Calculated properties

[HSE06-D3(BJ)//r2SCAN+rVV10] Si0.5Ge0.5(100)-(2×1), with one Cl on each dimer atom, etch step (*Ge)SiCl3 + H(g) → *Ge• + SiHCl3(g) (H• breaking the last Si-Ge back bond, from the Si side; once the site has reacted with 2 Cl2), at a site with one Si that starts bonded to Cl at 2.07, Cl at 2.07, Cl at 2.08, Cl at 2.69 and Ge at 2.55 Å, whose 2.55 Å bond breaks, 1.22 nm² cell (remark: includes the strain of a crowded layer; its k-points omit Γ, so the gap may be too wide; one random arrangement of the alloy): calculated initial thin-slab band gap including surface states = 1.97 eV, E_HOMO (slab, before reaction, vs. vacuum) = -6.76 eV, position of the slab's lowest empty level prior to reaction, with the vacuum level set to zero = -4.78 eV
[r2SCAN+rVV10] α-cristobalite SiO2(101) surface with 4.9 single silanol groups/nm², reaction Zr-O-H* + SiH3(NiPr2) → Zr-O-SiH3* + HNiPr2 (next cycle's ligand exchange; following O-H* + ZrCl4 → O-ZrCl3* + HCl and then O-ZrCl3* + H2O → O-ZrCl2(OH)* + HCl and then O-ZrCl2(OH)* + H2O → O-ZrCl(OH)2* + HCl and then O-ZrCl(OH)2* + H2O → O-Zr(OH)3* + HCl; the grafted Zr is bonded to one O and one OH of the surface), 1.63 nm² cell: calculated band gap of the thin slab before the reaction step (surface states included) = 6.41 eV, calculated post-reaction bandgap of the thin slab with surface states included and any volatile product desorbed = 6.10 eV
[HSE06-D3(BJ)//r2SCAN+rVV10] (0001) face of 4H-SiC with one hydrogen atom bonded to every surface silicon atom, etch step (*C)3Si• + PF5(g) → (*C)3SiF + PF4(g) (the dangling bond taking F from PF5), 0.98 nm² cell (remark: on the hexagonally stacked one of this polytype's two terraces): calculated initial thin-slab band gap including surface states = 2.21 eV, E_HOMO (slab, before reaction, vs. vacuum) = -5.63 eV, position of the slab's lowest empty level prior to reaction, with the vacuum level set to zero = -3.42 eV, calculated electronic gap of the thin slab model at the TS geometry, counting surface states = 1.22 eV, calculated HOMO–LUMO gap of the thin slab after the step (including surface states, any gaseous product removed) = 3.42 eV, slab HOMO energy vs. vacuum after reaction, with any gas-phase product removed = -6.71 eV
[HSE06-D3(BJ)//r2SCAN+rVV10] clean AlAs(110), reaction Te(C2H5)2(g) → TeC2H5* + C2H5* (dissociative adsorption; TeC2H5 goes to the As atom and C2H5 to the Al atom) at two bonded surface atoms (bare Al and bare As), 1.36 nm² cell (remark: its k-points omit Γ, so the gap may be too wide): calculated band gap of the thin slab before the reaction step (surface states included) = 2.20 eV, pre-reaction HOMO level of the slab relative to E_vac = -6.00 eV, slab ε_LUMO referenced to the vacuum level (before reaction) = -3.81 eV, calculated E_gap (thin slab, incl. surface states, TS) = 0.84 eV, calculated electronic gap of the thin slab model with its surface states after reaction and before any product desorbs = 2.24 eV
[HSE06-D3(BJ)//r2SCAN+rVV10] β-Si3N4(0001) with 6.0 Cl and 6.0 NH per nm², etch step (*N)2(*NH)SiCl + HCl(g) + H2O(g) → (*N)(*NH)SiCl2 + *NH + H2O(g) (HCl breaking the Si-N back bond (to *N), with H2O as the proton's relay), 1.50 nm² cell (remark: one edge is a state of the slab's back): calculated initial thin-slab band gap including surface states = 4.97 eV, E_HOMO (slab, before reaction, vs. vacuum) = -7.07 eV, position of the slab's lowest empty level prior to reaction, with the vacuum level set to zero = -2.10 eV
[HSE06-D3(BJ)//r2SCAN+rVV10] adsorbate-free InAs(110), etch step *AsH + HF(g) → F (on 1 In) + *AsH-H (HF splitting its H-F bond; once the site has reacted with 1 HF), 1.57 nm² cell (remark: its k-points omit Γ, so the gap may be too wide; the saddle covers only a later part of the step): calculated electronic gap of the thin slab model at the TS geometry, counting surface states = 2.03 eV
[HSE06-D3(BJ)//r2SCAN+rVV10] bare wurtzite ZnO(10-10), reaction ZrCl4 → ZrCl3* + Cl* (dissociative adsorption), 1.34 nm² cell: calculated band gap of the thin slab before the reaction step (surface states included) = 2.51 eV, pre-reaction HOMO level of the slab relative to E_vac = -6.72 eV, slab ε_LUMO referenced to the vacuum level (before reaction) = -4.21 eV, calculated E_gap (thin slab, incl. surface states, TS) = 2.56 eV, calculated electronic gap of the thin slab model with its surface states after reaction and before any product desorbs = 2.55 eV
[HSE06-D3(BJ)//r2SCAN+rVV10] (11-20) surface of AlN, otherwise clean, reaction H2O(g) + C2H5* → OH* + C2H6(g) (exchange with a surface group; the molecule's H atom bonds to the surface group's C atom, and the rest of the molecule stays on the surface) at a surface Al atom, a neighbouring N bears H, 1.07 nm² cell (remark: its k-points omit Γ, so the gap may be too wide): calculated band gap of the thin slab before the reaction step (surface states included) = 4.04 eV, pre-reaction HOMO level of the slab relative to E_vac = -6.12 eV, slab ε_LUMO referenced to the vacuum level (before reaction) = -2.08 eV, calculated post-reaction bandgap of the thin slab with surface states included and any volatile product desorbed = 4.31 eV, slab HOMO energy vs. vacuum after reaction (any gas-phase product removed) = -6.47 eV, vacuum-aligned lowest empty level of the slab after reaction and purge of any gaseous product = -2.16 eV